Computed values

We ran DFT-PBE on HoAs (space group Fm-3m) (biaxial ε∥ = +1.5%, (110) plane) (remark: not the ground state; doubtful) and found that its density of states within about 0.2 eV of the Fermi level is 8.543 states/eV per atom and its spin polarisation near the Fermi level is -97.33 %.

When α-Ti (biaxial ε∥ = +2.4%, (0001) plane) is calculated with DFT-PBEsol, the density of states within about 0.2 eV of the Fermi level is 1.085 states/eV per atom, the energy relative to the unstrained cell is 10.53 meV/atom and the mean in-plane stress, positive in tension is 4.675 GPa.

We ran DFT (r2SCAN) on ordered Ru2Sb0.5P0.5 (space group P4mm) and found that its density of states within about 0.2 eV of the Fermi level is 0.807 states/eV per atom.

When CrFeAs2 (space group P-3m1) is calculated with DFT (LDA) (remark: doubtful: the run may have ended in a false, metastable or unconverged electronic or spin state), the density of states within about 0.2 eV of the Fermi level is 1.597 states/eV per atom, the mean Fermi velocity is 1.751 10⁵ m/s and the largest spin moment on one atom is 0.000 μB.

When WVS4 (space group P-6m2) is calculated with DFT (LDA), the density of states within about 0.2 eV of the Fermi level is 0.500 states/eV per atom and the largest spin moment on one atom is 0.002 μB.

We ran DFT (r2SCAN) on ScNbPS2 (space group R3m) and found that its density of states within about 0.2 eV of the Fermi level is 0.434 states/eV per atom.

When CrCoI4 (space group Cmmm) (under 2 GPa) is calculated with DFT (LDA), the density of states within about 0.2 eV of the Fermi level is 0.891 states/eV per atom, the spin polarisation near the Fermi level is 86.69 % and the largest spin moment on one atom is 3.124 μB.

We ran WC on GeSiC (space group P3m1) and found that its density of states within about 0.2 eV of the Fermi level is 0.173 states/eV per atom.

When TiCo (space group P-6m2) is calculated with DFT-PBE, the density of states within about 0.2 eV of the Fermi level is 1.345 states/eV per atom and the mean Fermi velocity is 2.230 10⁵ m/s.

When Mo2NiAl (space group Fm-3m) (at 6 GPa) is calculated with DFT-PBEsol, the density of states within about 0.2 eV of the Fermi level is 0.939 states/eV per atom and the mean Fermi velocity is 3.168 10⁵ m/s.

We ran vdW-DF-C09 on VNiSi (space group P-62m) (on the lattice of VRuSi) and found that its density of states within about 0.2 eV of the Fermi level is 1.091 states/eV per atom, its spin polarisation near the Fermi level is 28.19 % and its largest spin moment on one atom is 0.694 μB.

When HfMoN2 (space group P-6m2) (under +2.25% shear between [11-20] and [0001]) is calculated with DFT-PBE, the density of states within about 0.2 eV of the Fermi level is 0.277 states/eV per atom and the mean Fermi velocity is 2.444 10⁵ m/s.

When CrN (space group P-6m2) (lattice fixed to that of WN) is calculated with DFT-PBE, the density of states within about 0.2 eV of the Fermi level is 0.993 states/eV per atom, the mean Fermi velocity is 2.082 10⁵ m/s, the spin polarisation near the Fermi level is 61.67 % and the largest spin moment on one atom is 0.983 μB. Experiment gives unstrained CrN (NaCl type) an ordered moment of 2.4 μB (for Cr, low temperature, neutron diffraction).

We ran r2SCAN+rVV10 on CrNbS4 (space group P-6m2) (biaxial ε∥ = -2.4%, (0001) plane) (remark: doubtful) and found that its density of states within about 0.2 eV of the Fermi level is 0.396 states/eV per atom, its energy relative to the unstrained cell is 17.07 meV/atom and its mean in-plane stress, positive in tension is -6.606 GPa.

When PtNiGeSi (space group Pmn21) is calculated with DFT-PBEsol, the density of states within about 0.2 eV of the Fermi level is 0.292 states/eV per atom.

When TiSi (space group Cmmm) (under +3.38% shear between [010] and [001]) is calculated with DFT-PBE, the density of states within about 0.2 eV of the Fermi level is 0.543 states/eV per atom and the mean Fermi velocity is 4.404 10⁵ m/s.

We ran DFT-PBE on Hf2CS MAX phase and found that its density of states within about 0.2 eV of the Fermi level is 0.171 states/eV per atom.

When CaIn2Si2 (space group P4mm) (biaxial ε∥ = +2%, (001) plane) is calculated with rSCAN, the density of states within about 0.2 eV of the Fermi level is 0.189 states/eV per atom.

We ran DFT-PBE on HgSn4S5 (space group I4/mmm) (lattice fixed to that of PbSn4S5) and found that its density of states within about 0.2 eV of the Fermi level is 0.237 states/eV per atom.

We ran DFT (r2SCAN) on ordered SnS0.5Se0.25Te0.25 (space group Pm) (lattice fixed to that of Ge4S2SeTe) (remark: doubtful) and found that its density of states within about 0.2 eV of the Fermi level is 0.054 states/eV per atom.

We ran DFT (r2SCAN) on PtPdTe2Se2 (space group Pm) (under 0.5 GPa) and found that its density of states within about 0.2 eV of the Fermi level is 0.381 states/eV per atom.

We ran DFT (r2SCAN) on L11 NiCu (space group R-3m) and found that its density of states within about 0.2 eV of the Fermi level is 0.806 states/eV per atom and its mean Fermi velocity is 3.683 10⁵ m/s.

We ran TPSS on PbAl2SnO6 (space group R32) and found that its density of states within about 0.2 eV of the Fermi level is 0.055 states/eV per atom.

When TaW3Si3Ge (space group Pmm2) is calculated with DFT-PBE, the density of states within about 0.2 eV of the Fermi level is 0.553 states/eV per atom.